Compound & Case & Theory & Remark & ΔE$_{a}$,app (covered − clean), with gas-phase reference states [eV] \\
\hline
ALD surface step MoCl$_{4}$* + Si* → MoCl$_{3}$* + SiCl* on Mo(321) with 5.4 nm⁻² of preadsorbed Si & 1.11 nm² cell & RPBE//rev-vdW-DF2 & - & 1.92 \\
elementary step CH$_{3}$OH* ⟶ CH$_{3}$O* + H* on a Ru(10$\bar{1}$5) surface precovered with 2,4-dimethylpentadienyl (C7H11) at 1.2 nm⁻² & 1.69 nm² cell, dmpd: 2,4-dimethylpentadienyl & r2SCAN+rVV10//rev-vdW-DF2 & the same calculation in rev-vdW-DF2 missed its lab check on clean surfaces' barriers; the clean surface's cell may differ in width & 0.10 \\